DFT results

* a-InGaZnO4, O atom (neighbours Ga at 1.79 Å (which has 3 O), Zn at 1.97 Å (5 O), Zn at 2.00 Å (5 O); 2.6 Å from the defect) at an O vacancy (charge +1; the missing O was bonded to 1 In, 1 Ga and 2 Zn; nearest metals Ga at 1.9 Å, Zn at 2.0 Å, In at 2.5 Å, Zn at 2.6 Å and Zn at 3.3 Å): HSE06 on r2SCAN geometries (remark: a learned potential made the glass; it may ionize in a larger cell; this form is never the stable one in HSE06) integrated s spin density within the atom's PAW sphere 0.007 electrons, on-site p spin magnetisation within the PAW radius 0.055 electrons